Calculated properties

At the HSE06 hybrid DFT level, Na8SrZnW2N8 in C2 shows a computed minimum direct energy gap of 2.66 eV, a bandgap calculated with spin–orbit coupling (SOC) of 2.63 eV, a density of 4.45 g/cm³ and an E_compound − E_competing phases of 18 meV per atom.
At the r2SCAN meta-GGA level, Sc2GeSe in No. 194 shows a cell volume per atom of 21.1 Å³/atom.
According to r²SCAN+rVV10, BaScSn in No. 129 has a largest local moment of 0.46 μB, a Js of 0.00 T, an absolute spin polarisation at the Fermi level of 0.00 % and an energy of the lowest non-ferromagnetic order relative to the ferromagnetic state of -6 meV per magnetic atom.
At the r²SCAN+rVV10 level, a neutral Ag-site vacancy in K4AgBiTe in No. 160 (silver chemical potential at its upper limit) shows a ΔEf of 0.55 eV.
At the r2SCAN meta-GGA level, a neutral Se-site vacancy in Yb3Cd2As2Se2 in No. 166 (selenium chemical potential at its upper limit) shows a ΔEf of 5.24 eV.
At the r²SCAN+rVV10 level, In3Se4S in Cm shows a net spin moment of 0.00 μ_B/atom.
At the r2SCAN meta-GGA level, an ordered In0.25Ga0.75Sb0.75As0.25(210) slab in No. 31 shows a VBM depth below vacuum of 4.78 eV.
According to r2SCAN meta-GGA, a C interstitial in Hf3Pd5In in No. 129 has an E_bind (single C interstitial) of 0.88 eV, a partial atomic volume of a single added C atom of 9.2 Å^3 and a net cell magnetic moment change ΔM for one added C atom of 0.00 μB.